With sX-LDA, we obtain for the (11-20) surface of Mg2Cd2S3Te (P3m1) (6.3 Å film) a CBM depth below vacuum of 3.69 eV.